* clean Ge-terminated Si(001)-(2×1), reaction Te (adatom) + Ge (top layer) → Te (top layer) + Ge (adatom) (an adatom's exchange into the top layer), 2.36 nm² slab cell: HSE06-D3(BJ)//r²SCAN+rVV10 (remark: not checked against measurements) Ea 0.94 eV, ΔE‡_rev 1.27 eV, overall activation energy, largest rise from any state to a later one 1.04 eV
* Sb-doped Si (Fd-3m, 7.7×10²⁰ cm⁻³, 1.56 at.% substitutional Sb), periodic dopants in the neutral charge state, lattice vectors of the r2SCAN-relaxed undoped host, spin-orbit effects omitted: TASK on r²SCAN geometries (remark: not checked against measurements) cell volume times rms matrix element of the dopant potential between conduction states separated by 0.58 Å⁻¹ and lying 0.04 eV from the band edge 15 eV Å³
* amorphous MoO3 with 4.1 OH per nm² (a model of molybdenum's native oxide), reaction O-H* + hexyne → O-(hexyne·H)* (hexyne = 3-hexyne), 1.46 nm² cell, gas at 10 Pa: transition-state theory on rev-vdW-DF2//r²SCAN+rVV10 (remark: this method missed its lab check on sticking probabilities; a structure isn't fully relaxed; one patch of a glass that a learned potential made) log10 of the back-reaction rate constant in s⁻¹ at 250 °C -3.7
* bare TiN(100), reaction RuCp2 → C10H9Ru* + H* (by C-H scission, with the H going to the surface's N; RuCp2 = bis(cyclopentadienyl)ruthenium) at a full inhibitor layer of trimethoxy(propyl)silane (bound by Si(nPr)(OMe)3 → SiC5H13O2* + CH3O*; 1.7 per nm²), less one molecule per cell,, 1.78 nm² cell: r²SCAN+rVV10 q_Bader of the reacting Ti atom at the transition state 1.87 e, q_Bader of the reacting N atom at the transition state -1.74 e, q_Bader of the reacting C atom at the transition state -0.43 e, q_Bader of the reacting H atom at the transition state 0.36 e
* amorphous SiO₂ surface with 4.1 OH groups per nm², band of the umbrella of CH3 bonded to Si (2 modes per cell) at the reacting site after the step O-H* + O-SiMe2(NMe2)* → (O)2SiMe2* + HNMe2 (earlier: SiMe2(NMe2)2 binds at O-H and loses NMe2 as HNMe2), lateral cell size 1.5 nm²: PBEsol (remark: such values missed their lab check in r2SCAN+rVV10; one small patch, and a learned potential made the glass; the product may have lower forms) intensity-weighted ⟨ν̃_harm⟩ 1218 cm-1
* monoclinic HfO₂, Si_Hf-V_O complex, charge -1, spin 1/2, on the O site with 3 Hf at a mean 2.08 Å, about C1 symmetry, nucleus: Hf with 6 O at 2.02 to 2.20 Å, 3.42 Å from the atom with the most spin: PBEsol on HSE06 geometries (remark: the isotropic part lacks core polarization) ¹⁷⁷Hf Fermi contact hyperfine interaction 32.7 MHz, axial part (A∥ − A_iso)/2 of the ¹⁷⁷Hf hyperfine tensor 2.47 MHz
* bare NiAl(110), Br atom (bonded to Al and 2 Ni of the surface; one of 2 alike) of reacted Br2 (split into 2 × Br (on Al and Ni)), coverage 1.08 per nm²: PBEsol ΔSCF on r²SCAN+rVV10 geometries (remark: its lab check passed, but had no case like this; other products may be lower) BE(Br 3d5/2) relative to the Fermi edge with single-line experimental calibration 69.34 eV
* one adsorbed Ti atom on an Co(0001) substrate: RPBE shortest distance to an Co atom at the most stable adsorption site 2.27 angstrom, vertical distance above the outermost atom of the clean surface, at the minimum-energy site 1.71 angstrom, Bader charge at the preferred adsorption site 0.94 e, magnitude of the Hirshfeld atomic spin population N↑ − N↓ of the adatom at the minimum-energy site 1.14 Bohr magnetons
* Yb-doped wurtzite GaN with Yb on 33.3% of cation sites, σ = 0, Ga₃₂Yb₁₆N₄₈ SQS (one configuration), homogeneous P reversal, wurtzite → h-BN-like → inverted wurtzite: r²SCAN+rVV10 anion switching displacement relative to the cations (mean) 1.171 angstrom, Z* of an anion averaged over its travel -3.02 e
* gas-phase reaction Mo(cyclo[CH2CHCHCHCHCHCH])(CO)2 + Si(NH2)4 → MoH(cyclo[CH2CHCHCHCHCHCH])(NHSi(NH2)3)(CO)2, second reactant: a molecular model of an amino group; surface modeled: silicon nitride: transition-state theory with Eckart tunneling on PW6B95-D3(BJ)//ωB97X-D3(BJ) (remark: not checked against measurements) log10 k at 100 °C (high-pressure limit, k in cm³ molecule⁻¹ s⁻¹) -19.1, log10 k at 200 °C (high-pressure limit, k in cm³ molecule⁻¹ s⁻¹) -18.3, log10 k at 300 °C (high-pressure limit, k in cm³ molecule⁻¹ s⁻¹) -17.8, log10 k at 400 °C (high-pressure limit, k in cm³ molecule⁻¹ s⁻¹) -17.4
* gas-phase ion-pair formation e⁻ + SnH(NMe2) → Sn(NMe2)⁺ + H⁻ + e⁻: CCSD(T)//ωB97X-D3(BJ) (remark: not checked against measurements) thermodynamic threshold energy at 0 K 8.31 eV
* HfO₂ + 6.25 at.% Ce (cation basis), orthorhombic Pbca, antipolar, Hf₃₀Ce₂O₆₄ SQS supercell, one configuration, matched to the polar phase's (111) plane at -3% biaxial strain, own lowest-energy orientation: PBEsol (remark: not checked against measurements) energy relative to the polar orthorhombic Pca2_1 film -13.6 meV per formula unit